Computed values

| Crystal | System | Theory | Height of the sulfur atom over the uppermost atoms of the pristine surface [angstrom] | S–Ru nearest-neighbour distance [angstrom] | Bader net atomic charge Q(S) [e] |
|---|---|---|---|---|---|
| atomic S adsorbate on the Ru(10-10) slab | S at 1.4 at./nm², strongest binding site | rev-vdW-DF2 | 1.22 | 2.35 | -0.45 |